[DFT-PBEsol] Al3Mg3O2SSb3 (space group #8) (remark: doubtful: the cell's symmetry or starting geometry may have kept it from a lower structure): formation energy = -0.97 eV per atom
[DFT-r2SCAN] AsSc4Se3 (space group #65): formation energy = -1.81 eV per atom
[DFT-r2SCAN] CuS3SnY (space group #40): formation energy = -1.23 eV per atom
[DFT-PBEsol] As2BiGa4P (space group #82): formation energy = -0.20 eV per atom
[PBEsol+D3(BJ)] barium triselenide (space group #63): formation energy = -0.97 eV per atom
[DFT-r2SCAN] ScNi2P2 (space group P-3m1): formation energy = -0.99 eV per atom
[OFR2] Au2O3SY2 (space group #6) (remark: doubtful: it includes the strain energy of another functional's geometry): formation energy = -2.02 eV per atom
[optB88-vdW] Al2LaPt3 (space group #191): formation energy = -1.14 eV per atom
[DFT-r2SCAN] As5Ga4In2P (space group #25): formation energy = -0.43 eV per atom
[DFT (LDA)] Sc6AsPS4 (space group C2/m) (remark: doubtful: it includes the strain energy of another functional's geometry): formation energy = -1.93 eV per atom
[DFT-r2SCAN] MgPb2Se5Sn2 (space group #160): formation energy = -0.69 eV per atom
[PET-OMAD-S (machine-learned potential)] AsCaMg2Sb (space group #156): formation energy = -0.82 eV per atom
[vdW-DF-cx] BaCdO2 (space group #152) (remark: doubtful: it includes the strain energy of another functional's geometry): formation energy = -1.92 eV per atom
[rev-vdW-DF2] BiBr2CdCl4In (space group #5) (remark: doubtful: it includes the strain energy of another functional's geometry): formation energy = -1.07 eV per atom
[DFT-r2SCAN] Br5Cs2Rb2Tl (space group #5): formation energy = -1.88 eV per atom
[DFT-PBEsol] GeLa4Ru4Si3 (space group #107): formation energy = -0.77 eV per atom